Calculated properties

Fe4Zr4Ge7 (I4/mmm) by r2SCAN meta-GGA => r2SCAN saturation magnetization μ_0M_s 0.00 T
Fe6Ga2B (P-3m1) by r2SCAN meta-GGA => r2SCAN saturation magnetization μ_0M_s 1.59 T, magnetocrystalline anisotropy field from self-consistent r2SCAN calculations 0.8 T, theoretical limit of the maximum energy product (self-consistent r2SCAN) 505 kJ/m³, self-consistent r2SCAN magnetic hardness parameter 0.51
FeTc2B2 (P4/mbm) by r2SCAN meta-GGA => r2SCAN saturation magnetization μ_0M_s 0.00 T
Pd4Mn (I4/m) by r2SCAN meta-GGA => r2SCAN saturation magnetization μ_0M_s 0.00 T
Ti5Mn3Y3Ca5O24 (P1) by r2SCAN meta-GGA => r2SCAN saturation magnetization μ_0M_s 0.31 T
MnFeCo2 (Fm-3m) by r2SCAN meta-GGA => r2SCAN saturation magnetization μ_0M_s 2.31 T
Mn7GeN2 (P4/mmm) by r2SCAN meta-GGA => r2SCAN saturation magnetization μ_0M_s 0.24 T, magnetocrystalline anisotropy field from self-consistent r2SCAN calculations -8.3 T, theoretical limit of the maximum energy product (self-consistent r2SCAN) 0 kJ/m³, self-consistent r2SCAN magnetic hardness parameter 0.00